Simulation summary

| Compound | Space group | Case | Functional | Remark | Result |
|---|---|---|---|---|---|
| hydroxylated (-111) surface of monoclinic HfO$_{2}$ with 2.3 terminal and 2.3 bridging OH groups per nm² | - | O atom (in C4H10O3P; bonded to H and P; donating an H bond to O) of reacted BuPO3H2 (split into C4H10O3P (on Hf) and H (on O)), adsorption density 0.76 nm⁻² | r2SCAN on r2SCAN+rVV10 geometries | other products may be lower | ground-state q$_{Bader}$(O) -1.48 e; Bader charge on O in the core-hole state, including the charge of the hole -0.85 e; Bader electron gain ΔN of the adsorbate in response to core ionization (overestimates the transferred charge) 0.17 |
| CH3CHC adsorbed on Al/Sc-terminated Al3Sc(111) | - | - | optB88-vdW//rev-vdW-DF2 | the same calculation in rev-vdW-DF2 missed its lab check | formation energy referenced to gas-phase CH$_{4}$ and H$_{2}$ 2.57 eV |
| p(2×2) asymmetric-dimer reconstruction of clean Si(100) | - | Cl atom (bonded to Si; Cl-Si 2.08 Å; one of 4 alike) of intact adsorbed Si2Cl6, adsorption density 0.85 nm⁻² | HSE06 ΔSCF on r2SCAN+rVV10 geometries | its lab check passed, but had no case like this; at best metastable, as a reacted form is lower | Cl 2p3/2 XPS binding energy referred to the vacuum level of the surface before adsorption and calibrated to a single measured peak 204.27 eV |
| beta-Ga2O3 | C2/m | interstitial N, charge +1, spin 1, about Cs symmetry, nucleus: N with 1 O at 1.22 Å and 2 Ga at 2.04 to 2.05 Å, part of the defect and with the most spin | PBEsol on HSE06 geometries | - | ¹⁴N isotropic hyperfine coupling constant 10.5 MHz; nitrogen-14 anisotropic hyperfine parameter (A∥ − a)/2 -13.9 MHz; ¹⁴N NQCC 1.82 MHz; N↑ − N↓ in the atom's Voronoi cell 0.987 electrons |
| InGaZnO$_{4}$ with an amorphous structure | - | O atom (bonded to 2 In and 2 Ga; 3.41 Å from the defect) at an O vacancy (charge +2; the missing O was bonded to 2 In and 1 Zn; nearest metals Zn at 2.1 Å, In at 2.2 Å, In at 2.4 Å, Ga at 3.1 Å and Ga at 3.4 Å) | DFT-r2SCAN | such values missed their lab check; a learned potential made the glass; the sign means little, as η is near 1 | NQCC C_Q for ¹⁷O 2.86 MHz; quadrupolar asymmetry parameter η$_{Q}$ 0.90 |
| the gas-phase reaction Si(OH)(OtBu)3 + HF → SiF(OH)(OtBu)2 + tBuOH | - | - | r2SCAN-D4//PBE0-D3(BJ) | not checked against measurements | heat of reaction at 298 K (ΔH, negative if exothermic) -39.6 kJ mol⁻¹ |
| H adatom on the Rh(111) surface with an initial B areal density of 23.8 nm⁻² | - | supercell area of 1.01 nm² | r2SCAN+rVV10//rev-vdW-DF2 | the same calculation in rev-vdW-DF2 missed its lab check on clean surfaces; the surface itself rearranges; the layer rearranges into a lower form than its reference; the layer has a lower arrangement that the search missed; the slab's lower magnetic state isn't used | energy of formation from H$_{2}$(g) -0.70 eV; ΔE$_{ads}$ relative to the clean surface (positive = weaker adsorption) -0.07 eV |
| oxygen vacancy (V_O) in amorphous indium gallium zinc oxide with In:Ga:Zn = 3:2:1 | - | simulation cell of 174 atoms, sample ID 6 | HSE06 (relaxed in HSE06) + transition-state theory with r2SCAN prefactors | a learned potential made the glass; not checked against measurements | common logarithm of the defect's effective diffusion coefficient in cm² s⁻¹, 100 °C, E$_{F}$ = E$_{C}$, trapping at charge 0 included -19.2; common logarithm of the defect's effective diffusion coefficient in cm² s⁻¹, 200 °C, E$_{F}$ = E$_{C}$, trapping at charge 0 included -15.0; common logarithm of the defect's effective diffusion coefficient in cm² s⁻¹, 300 °C, E$_{F}$ = E$_{C}$, trapping at charge 0 included -12.2; common logarithm of the defect's effective diffusion coefficient in cm² s⁻¹, 400 °C, E$_{F}$ = E$_{C}$, trapping at charge 0 included -10.3 |